Simulation summary

Ba2AsCl (R-3m) by HSEsol -> high-frequency dielectric constant ε_∞ 5.23, lowest Γ-point optical vibrational wavenumber 75 cm-1, highest zone-centre vibrational frequency including the LO shift 185 cm-1
La2NiP (Cmcm) by phonons alone in r2SCAN, at 300 K -> electron λ_mfp (300 K, r2SCAN, any SOC correction applied) 4.5 nm, ρ_ph(300 K) 71.34 micro-ohm cm
Mn5Ga3 (P63/mcm), (10-10) surface by r2SCAN -> surface energy per unit area 1.5 J/m2
elpasolite Cs2NaBiBr6 by r2SCAN+rVV10 -> electron density-of-states effective mass 1.22 mₑ, hole DOS mass 7.50 mₑ, minimum interband spacing to the next-higher band over near-edge electron states 0.91 eV, m*_e along the lightest axis 0.47 mₑ, effective electron mass m_n* in the direction of largest mass 0.47 mₑ, energy separation between the CBM and the opposite-spin conduction band edge 0.00 eV